formula; theory; remark; result
F-43m GaN (110) with a P4/nmm BaHI (001) overlayer; r²SCAN+rVV10; -; "separation work 0.54 J/m²; minimum interfacial distance 2.82 angstrom; interface dipole potential step ΔV -0.53 eV"
Ga/ZnTe (001) contact; r²SCAN with HSE06 band edges; "this method failed a lab check: a barrier's change between two contacts on one III–V crystal; this method failed a lab check: a barrier's change between two nitrides or other such compounds on Si or Ge"; "E_c − E_F at the interface 1.00 eV; E_F − E_v at the interface 0.96 eV"
BaCa/HfO2 stack; r2SCAN; "a learned potential made the glass; this method failed a lab check: effective work function on HfO₂"; effective metal work function 3.241 eV
amorphous Si0.6In0.4O1.8 on 4H-SiC; dielectric-dependent PBE0; a learned potential made the glass; calculated gate dielectric bandgap 5.757 eV